crystal & space group & case & functional & result \\
\hline
Au2AgAl & P4/mmm & (110) surface, 6.6 Å film & DFT (r2SCAN) & average nearest-neighbour interatomic distance 2.712 Å; film thickness measured between the outermost atomic centers 4.603 Å; minimum nearest-neighbour distance 2.646 Å \\
Cu5 In1 (10-10) surface & P-62m, #189 & 15.9 Å thick layer & DFT (r2SCAN) & average nearest-neighbour interatomic distance 2.528 Å; film thickness measured between the outermost atomic centers 14.39 Å; minimum nearest-neighbour distance 2.409 Å \\
Al4 Co1 Cu2 (100) surface & C2/m, #12 & 12.5 Å thick layer & DFT (r2SCAN) & average nearest-neighbour interatomic distance 2.511 Å; film thickness measured between the outermost atomic centers 11.38 Å; minimum nearest-neighbour distance 2.400 Å \\
Bi2 Br7 Rb1 (110) surface & P-1, #2 & 12.7 Å thick layer & DFT-PBEsol & average nearest-neighbour interatomic distance 2.792 Å; film thickness measured between the outermost atomic centers 13.42 Å; minimum nearest-neighbour distance 2.564 Å \\
Al1 Ni1 Rh1 Y2 & - & (100) slab, thickness t ≈ 8 Å (ordered-cell indices), In substitution at the outermost Al sites & DFT-PBEsol & average nearest-neighbour interatomic distance 2.597 Å; vertical height h between the lowest and highest atoms 6.730 Å; distance from a substituted site to the nearest host atom in the film 2.667 Å \\
scandium monotelluride (ScTe) & P4/nmm, #129 & (110) slab, 14.1 Å thick layer & DFT (r2SCAN) & average nearest-neighbour interatomic distance 2.861 Å; film thickness measured between the outermost atomic centers 12.12 Å; minimum nearest-neighbour distance 2.785 Å \\
Cu1 Pd1 (11-20) surface & R-3m, #166 & 9.4 Å thick layer & DFT (r2SCAN) & average nearest-neighbour interatomic distance 2.561 Å; film thickness measured between the outermost atomic centers 8.101 Å; minimum nearest-neighbour distance 2.492 Å \\
Au3 Zn1 (11-20) surface & P-6m2, #187 & 4.4 Å thick layer & DFT (r2SCAN) & average nearest-neighbour interatomic distance 2.626 Å; film thickness measured between the outermost atomic centers 2.835 Å; minimum nearest-neighbour distance 2.561 Å \\
Cd3 S2 Te1 (010) surface & Fdd2, #43 & 6.4 Å thick layer & hybrid DFT (HSE06) & average nearest-neighbour interatomic distance 2.540 Å; film thickness measured between the outermost atomic centers 5.088 Å; minimum nearest-neighbour distance 2.471 Å \\
In2 Sn7 (10-10) surface & P-31m, #162 & 14.8 Å thick layer & DFT-PBEsol & average nearest-neighbour interatomic distance 3.172 Å; film thickness measured between the outermost atomic centers 13.04 Å; minimum nearest-neighbour distance 3.068 Å \\
Hf1 Ni1 Si2 Ta1 (010) surface & C2/m, #12 & 7.6 Å thick layer & DFT (r2SCAN) & average nearest-neighbour interatomic distance 2.402 Å; film thickness measured between the outermost atomic centers 6.100 Å; minimum nearest-neighbour distance 2.191 Å \\
Fr4 Hf1 Te4 (110) surface & I-42m, #121 & 10.9 Å thick layer & DFT (r2SCAN) & average nearest-neighbour interatomic distance 3.245 Å; film thickness measured between the outermost atomic centers 10.21 Å; minimum nearest-neighbour distance 2.687 Å \\
WAl & - & (001) film, about 11 Å thick, with Ni for the outermost Al & DFT-PBEsol & average nearest-neighbour interatomic distance 2.570 Å; vertical height h between the lowest and highest atoms 9.083 Å; distance from a substituted site to the nearest host atom in the film 2.459 Å \\
P1 Sb1 Zr2 (11-20) surface & P6$_3$/mmc, #194 & 5.7 Å thick layer & DFT (r2SCAN) & average nearest-neighbour interatomic distance 2.594 Å; film thickness measured between the outermost atomic centers 4.448 Å; minimum nearest-neighbour distance 2.469 Å \\
Co1 Fe2 Mn1 Ni2 (110) surface & P4/mmm, #123 & 6.9 Å thick layer & DFT-PBEsol & average nearest-neighbour interatomic distance 2.438 Å; film thickness measured between the outermost atomic centers 6.000 Å; minimum nearest-neighbour distance 2.402 Å \\
Au3 In4 Sn2 (100) surface & I-4m2, #119 & 9.3 Å thick layer & DFT (r2SCAN) & average nearest-neighbour interatomic distance 2.821 Å; film thickness measured between the outermost atomic centers 7.553 Å; minimum nearest-neighbour distance 2.749 Å \\